Calculated properties

TASK run on O vacancy near the interface of m-HfO₂(001) on a-SiO₂, distance to interface 2 = 1.9 Å, in a-SiO₂, Si coordination number 2 (remark: one site in one model; a metastable level in HSE06; the same calculation in HSE06 missed its lab check) finished: trap energy above the monoclinic HfO₂ valence band, +1/0 transition = 0.60 eV